First-principles data

At the HISS level, an O vacancy with added N near the Al2O3/As-terminated GaAs(001) interface (1.8 Å into amorphous Al2O3 from interface 1, the upper As-terminated GaAs(001) face against Al2O3) (remark: one site in one model; shallow levels aren't counted) shows a charge state stable throughout the band gap of GaAs of -1 e.